Simulation summary

bare (100) face of TiN, surface Ti atom (bonded to 5 N, and to Cl of the adsorbate; level with the adsorbate-free surface's top heavy atom; one of 5 alike) beside reacted WCl6 (split into Cl4W (on N and Ti) and 2 × Cl (on Ti)), surface coverage 0.86 nm⁻²; RPBE ΔSCF on r²SCAN+rVV10 geometries (remark: its lab check passed, but had no case like this; its calibration, in a metal, may not carry over; other products may be lower); Ti 2p3/2 core-level binding energy (CLBE, Fermi-level reference, aligned to one measured peak) 454.98 eV
hydroxylated anatase TiO2(001), with 4.7 terminal OH per nm², surface Ti atom (bonded to 4 O, and to O of the adsorbate; 1.5 Å below the adsorbate-free surface's top heavy atom) beside the adsorbed product of the step OH* + AcOH → OAc* + H2O, coverage 0.78 per nm²; HSE06 ΔSCF on r²SCAN+rVV10 geometries (remark: the real surface's full reconstruction is left out; its calibration, in a metal, may not carry over; the product may have lower forms; less sure for a transition metal in a compound); EB(Ti 2p3/2) (adsorbate-free surface E_vac = 0, calibrated to one experimental line) 463.61 eV